According to r²SCAN, an O atom (bonded to 2 In and 2 Zn; 3.70 Å from the defect) at interstitial H (charge +1; as a hydroxyl; nearest metals In at 2.4 Å, Zn at 2.5 Å, In at 2.6 Å, Zn at 2.9 Å and In at 3.2 Å) in amorphous indium zinc oxide with an atomic In:Zn ratio of 5:1 (remark: not checked against measurements; a learned potential made the glass; without the cell's charged background, about 0.2 eV higher per unit of positive charge; with the core hole its sign may differ) has an initial-state O 1s binding-energy shift (relative to its element's mean in the defect-free film) of -0.23 eV and an initial-state O 1s binding-energy shift (relative to the same atom without the defect) of 0.05 eV.